[r2SCAN+rVV10] antiperovskite La3AlN, neutral lanthanum vacancy, La-rich: defect formation energy = 2.09 eV
[r2SCAN meta-GGA] antiperovskite Co3ZnC, neutral carbon vacancy, C-rich: defect formation energy = -0.21 eV
[r2SCAN+rVV10] rhombohedral PbSnTe2 [R-3m], neutral lead vacancy, Pb-rich: defect formation energy = 1.12 eV
[r2SCAN meta-GGA] La4Ti3O12 [R-3], neutral O vacancy, site 18f at -0.0 0.44 0.29, O-rich: defect formation energy = 6.06 eV
[r2SCAN meta-GGA] monoclinic La3CuO6 [P2/m], neutral copper vacancy, Cu-rich: defect formation energy = 4.35 eV
[r2SCAN meta-GGA] AgZn2GaSe4 [I-42m], neutral Ga vacancy, Ga-rich: defect formation energy = 4.00 eV
[r2SCAN meta-GGA] alpha-sodium monouranate, neutral oxygen vacancy, site 4h at 0.15 0.82 0.5, O-rich: defect formation energy = 4.37 eV
[r2SCAN+rVV10] monoclinic Cu2ZrTe3 [C2/m], neutral copper vacancy, site 4i at 0.29 0 0.58, Cu-rich: defect formation energy = 0.23 eV
[r2SCAN meta-GGA] tetragonal zirconia, neutral oxygen vacancy, O-rich: defect formation energy = 6.19 eV
[r2SCAN+rVV10] Tb7FeI12 [R-3], neutral I vacancy, site 18f at 0.02 0.59 0.16, I-rich: defect formation energy = 3.34 eV
[r2SCAN+U] orthorhombic KV(HPO3)2 [Cmc2_1], neutral oxygen vacancy, site 8b at 0.24 0.25 0.7, O-rich: defect formation energy = 5.01 eV
[r2SCAN meta-GGA] orthorhombic ScFeB4 [Pbam], neutral scandium vacancy, Sc-rich: defect formation energy = 4.96 eV
[r2SCAN meta-GGA] rhombohedral Tc2MnBe16 [R3m], neutral technetium vacancy, site 3a at 0 0 0.33, Tc-rich: defect formation energy = 2.66 eV
[r2SCAN meta-GGA] L10-ordered MnIr, neutral manganese vacancy, Mn-rich: defect formation energy = 3.39 eV
[r2SCAN meta-GGA] monoclinic CuTa2(P2O7)3 [P2_1/c], neutral phosphorus vacancy, site 4e at 0.19 0.6 0.34, P-rich: defect formation energy = 10.28 eV
[r2SCAN meta-GGA] orthorhombic Y4TiSi2O9F6 [Cmcm], neutral fluorine vacancy, site 4c at 0 0.3 0.25, F-rich: defect formation energy = 4.78 eV